Computed values

Zn_Si substitutional defect at the Σ11 (113) symmetric [1-10]-tilt grain boundary in fluorite CoSi2, 1 solute atom per 0.94 nm² / DFT-PBEsol (remark: not checked against measurements) / solute segregation energy to the energetically preferred site from a substitutional site in bulk CoSi2 (negative if bound) -0.97 eV